{"formula": "ordered KC2N2I0.5Br0.5", "sg": "C2/m, no. 12", "xc": "DFT-r2SCAN", "remark": "doubtful: the cell and its end members may not have kept one structure", "alloy formation enthalpy from the C2/m parent compounds KC2N2I and KC2N2Br [meV atom⁻¹]": 0.788}